Simulation summary

orthorhombic PbLuAuS$_{3}$ [Cmcm] | r²SCAN shifted to the HSE06 gap + spin-orbit coupling | refractive index n$_{a}$ at 589 nm 3.45 | index of refraction along b at a wavelength of 589 nm 3.97 | refractive index n$_{c}$ at 589 nm 3.58
rhombohedral NaSr$_{3}$TaO$_{6}$ [R-3c] | r²SCAN shifted to the HSE06 gap | RI at 589 nm (polarization ⊥ c) 1.92 | refractive index n$_{c}$ at 589 nm 1.91
orthorhombic KRhF$_{5}$ [Imma] | r²SCAN shifted to the HSE06 gap | refractive index n$_{a}$ at 589 nm 1.68 | index of refraction along b at a wavelength of 589 nm 1.72 | refractive index n$_{c}$ at 589 nm 1.73
orthorhombic BaSbO$_{2}$F [Cmcm] | r²SCAN shifted to the HSE06 gap | refractive index n$_{a}$ at 589 nm 1.89 | index of refraction along b at a wavelength of 589 nm 1.85 | refractive index n$_{c}$ at 589 nm 1.95
monoclinic NiPdO$_{3}$ [C2/c] | r²SCAN+U shifted to the HSE06 gap | index of refraction at 589 nm along a principal axis tilted 18° from a 3.31 | index of refraction along b at a wavelength of 589 nm 3.36 | principal refractive index at 589 nm (axis inclined 22° to c) 3.43
monoclinic Ba$_{3}$H$_{2}$As$_{4}$O$_{14}$ [C2/c] | r²SCAN shifted to the HSE06 gap | refractive index at 589 nm nearly normal to the ab plane 1.71 | index of refraction along b at a wavelength of 589 nm 1.71 | index of refraction at 589 nm along a principal axis tilted 7° from a 1.74
tetragonal KNa$_{2}$CoO$_{4}$ [I-42m] | r²SCAN+U shifted to the HSE06 gap | RI at 589 nm (polarization ⊥ c) 2.35 | refractive index n$_{c}$ at 589 nm 1.96
orthorhombic Ca(NH$_{3}$BH$_{3}$)$_{2}$(BH$_{4}$)$_{2}$ [Aea2] | r²SCAN+rVV10 shifted to the HSE06 gap | refractive index n$_{a}$ at 589 nm 1.63 | index of refraction along b at a wavelength of 589 nm 1.62 | refractive index n$_{c}$ at 589 nm 1.65
SrCdP2O7 [P21/c] | r²SCAN shifted to the HSE06 gap | refractive index at 589 nm nearly normal to the ab plane 1.65 | index of refraction along b at a wavelength of 589 nm 1.65 | index of refraction at 589 nm along a principal axis tilted 9° from a 1.66
triclinic Sr$_{2}$Sn(Se$_{4}$)(OH)$_{6}$·6H$_{2}$O [P-1] | r²SCAN+rVV10 shifted to the HSE06 gap | n(589 nm, E ⊥ ab) 1.77 | index of refraction at 589 nm along a principal axis tilted 30° from a 1.93 | refractive index at 589 nm for light polarized at 50° to b 2.33
Tl4Dy3ScS8 [R-3m] | r²SCAN+rVV10 shifted to the HSE06 gap | RI at 589 nm (polarization ⊥ c) 2.79 | refractive index n$_{c}$ at 589 nm 2.91
trigonal LiNiAcF$_{6}$ [P312] | r²SCAN+U shifted to the HSE06 gap | RI at 589 nm (polarization ⊥ c) 1.51 | refractive index n$_{c}$ at 589 nm 1.52
monoclinic LiScOS [P2$_{1}$/c] | r²SCAN shifted to the HSE06 gap | principal refractive index at 589 nm (axis close to the bc-plane normal) 2.16 | index of refraction along b at a wavelength of 589 nm 2.24 | principal refractive index at 589 nm (axis inclined 4° to c) 2.25
Mn2VF6 [P42/mnm] | r²SCAN+U shifted to the HSE06 gap | RI at 589 nm (polarization ⊥ c) 1.53 | refractive index n$_{c}$ at 589 nm 1.54
Ba4GdSbO8 [Cmmm] | r²SCAN shifted to the HSE06 gap | refractive index n$_{a}$ at 589 nm 1.94 | index of refraction along b at a wavelength of 589 nm 1.98 | refractive index n$_{c}$ at 589 nm 1.94
monoclinic Rb$_{6}$AlAs$_{3}$ [P2$_{1}$/m] | r²SCAN+rVV10 shifted to the HSE06 gap | index of refraction along b at a wavelength of 589 nm 2.73 | principal refractive index at 589 nm (axis inclined 11° to c) 3.03 | index of refraction at 589 nm along a principal axis tilted 22° from a 3.23
monoclinic C$_{6}$H$_{12}$CuN$_{4}$OS$_{2}$ [Cc] | r²SCAN+rVV10 shifted to the HSE06 gap | index of refraction at 589 nm along a principal axis tilted 17° from a 1.67 | index of refraction along b at a wavelength of 589 nm 1.68 | principal refractive index at 589 nm (axis inclined 11° to c) 1.85
tetragonal HgTlAt [P4/nmm] | r²SCAN shifted to the HSE06 gap + spin-orbit coupling | RI at 589 nm (polarization ⊥ c) 4.36 | refractive index n$_{c}$ at 589 nm 4.53
monoclinic C$_{14}$H$_{10}$N$_{4}$O$_{6}$ [P2$_{1}$/c] | r²SCAN+rVV10 shifted to the HSE06 gap | index of refraction along b at a wavelength of 589 nm 1.69 | index of refraction at 589 nm along a principal axis tilted 4° from a 1.95 | refractive index at 589 nm nearly normal to the ab plane 2.37
MgGeIrO6 [P-31c] | r²SCAN shifted to the HSE06 gap | RI at 589 nm (polarization ⊥ c) 4.18 | refractive index n$_{c}$ at 589 nm 3.34
C10H12N2O [P-1] | r²SCAN+rVV10 shifted to the HSE06 gap | refractive index at 589 nm for light polarized at 36° to b 1.52 | principal refractive index at 589 nm (axis inclined 37° to c) 1.81 | refractive index at 589 nm for light polarized at 60° to b 2.30
SrTaO2N [Cc] | r²SCAN shifted to the HSE06 gap | refractive index n$_{c}$ at 589 nm 2.28 | refractive index n$_{a}$ at 589 nm 2.71 | index of refraction along b at a wavelength of 589 nm 2.71
tetragonal Na$_{2}$AmCl$_{6}$ [P4$_{2}$/mnm] | r²SCAN+rVV10 shifted to the HSE06 gap | RI at 589 nm (polarization ⊥ c) 1.86 | refractive index n$_{c}$ at 589 nm 2.03
rhombohedral Na$_{3}$Pa$_{3}$UN$_{8}$ [R-3m] | r²SCAN shifted to the HSE06 gap | RI at 589 nm (polarization ⊥ c) 2.68 | refractive index n$_{c}$ at 589 nm 2.13
orthorhombic Cs$_{2}$TiSe$_{3}$ [Cmcm] | r²SCAN+rVV10 shifted to the HSE06 gap | refractive index n$_{a}$ at 589 nm 2.40 | index of refraction along b at a wavelength of 589 nm 2.53 | refractive index n$_{c}$ at 589 nm 1.90
rhombohedral Rb$_{2}$NaAmI$_{6}$ [R-3m] | r²SCAN+rVV10 shifted to the HSE06 gap | RI at 589 nm (polarization ⊥ c) 1.69 | refractive index n$_{c}$ at 589 nm 2.36
monoclinic YTiNbO$_{6}$ [P2$_{1}$/c] | r²SCAN shifted to the HSE06 gap | principal refractive index at 589 nm (axis inclined 20° to c) 2.16 | index of refraction at 589 nm along a principal axis tilted 19° from a 2.21 | index of refraction along b at a wavelength of 589 nm 2.29
orthorhombic Cs$_{4}$Zn$_{2}$PbGe [Amm2] | r²SCAN shifted to the HSE06 gap + spin-orbit coupling | refractive index n$_{a}$ at 589 nm 3.68 | index of refraction along b at a wavelength of 589 nm 2.85 | refractive index n$_{c}$ at 589 nm 3.80
monoclinic LiBa$_{2}$GaO$_{4}$ [P2$_{1}$/m] | r²SCAN shifted to the HSE06 gap | index of refraction along b at a wavelength of 589 nm 1.85 | index of refraction at 589 nm along a principal axis tilted 37° from a 1.90 | principal refractive index at 589 nm (axis inclined 18° to c) 1.92
monoclinic Tl$_{2}$Tb$_{2}$HfSe$_{6}$ [C2/m] | r²SCAN+rVV10 shifted to the HSE06 gap | principal refractive index at 589 nm (axis close to the bc-plane normal) 2.95 | index of refraction along b at a wavelength of 589 nm 3.05 | principal refractive index at 589 nm (axis inclined 4° to c) 3.06
monoclinic NH$_{2}$TeF$_{5}$ [P2$_{1}$] | r²SCAN+rVV10 shifted to the HSE06 gap | index of refraction at 589 nm along a principal axis tilted 23° from a 1.52 | principal refractive index at 589 nm (axis inclined 45° to c) 1.53 | index of refraction along b at a wavelength of 589 nm 1.56
SrZnF4 [Cmc21] | r²SCAN shifted to the HSE06 gap | refractive index n$_{a}$ at 589 nm 1.49 | index of refraction along b at a wavelength of 589 nm 1.48 | refractive index n$_{c}$ at 589 nm 1.49; vs measured: SrZnF4 (I41/a): refractive index = 1.455 (at 589 nm, in the basal plane), refractive index = 1.446 (at 589 nm, along c)